[PBE] sodium copper oxide NaCuO2 (space group #36): energy relative to the Cmcm structure = 43.36 meV/atom
[PET-OMAD-S (machine-learned potential)] GaInAsN (space group R3m) (remark: without LO-TO splitting): highest zone-center phonon = 477 cm⁻¹
[PBEsol] ZrTi3Si4 (space group Cc) (remark: doubtful: it includes the strain energy of another functional's geometry): formation energy = -0.87 eV per atom
[MACE-MPA-0 (machine-learned potential)] ZrNbCN (space group #99), under uniaxial strain of +3% in the [001] direction: volume = 12.1 Å³ per atom
[optB88-vdW] GeCdZn2O4 (space group #6): calculated band gap = 1.78 eV
[revPBE+D3(BJ)] anti-CdCl2-type Cs2O, under biaxial strain of -2.25% in the (0001) plane: lowest optical phonon at the zone centre (negative if imaginary) = 51.23 cm⁻¹
[r²SCAN] Ge2Sb2S2Te3 (space group #8), external pressure of 2 GPa (remark: doubtful: the gap is so narrow that the bands may be crossed or inverted): calculated smallest direct gap = 0.271 eV
[PBE] magnesium zinc copper oxide MgZn4CuO6 (space group #156): magnetic moment = 0.04 μB per atom